Simulation summary

Within PBEsol, a (0 1 0)-oriented La₂WN₄ surface [Fddd, orthorhombic] (film 13.3 angstroms in thickness) is found to have a CBM depth below vacuum of 2.99 eV.
a (0 0 1)-oriented RhPt₈Al₂ surface [C2/m, monoclinic] (film 11.8 angstroms in thickness) was studied in HSE06 (remark: doubtful: it includes the strain energy of another functional's geometry), where its specific surface energy equals 1.91 J/m^2.
A neutral Ni vacancy (next to 3 Ge) in La2Ni2GeSi [P-6m2] (24-atom cell, from the pure elements) was studied in PBEsol, where its formation energy equals 1.04 eV.
Be substituting for Ni in L12 PtNi3 [Pm-3m] (1 in 24) was studied in PBEsol, where its density of states within about 0.4 eV of the Fermi energy equals 1.466 states/eV per atom, its degree of spin polarisation around EF equals -46.87 %, its M_tot per cell equals 17.18 μB and its highest spin magnetic moment among all atomic sites equals 0.713 μB.